First-principles data

1. LaCoZn (P31m), neutral Ar interstitial, 27-atom cell: DFT (PBEsol) N(E) within ~0.4 eV of E$_F$ 0.726 states/eV per atom
2. PtBrCl$_2$ (C2/c): r2SCAN meta-GGA electron band mass 0.67 m₀
3. SrRh6GeAs3 (P-6m2): SG4 N(E) within ~0.4 eV of E$_F$ 0.472 states/eV per atom
4. La$_2$Au$_2$CuPt$_3$ (Cm): r2SCAN meta-GGA volume per atom 20.5 Å³/atom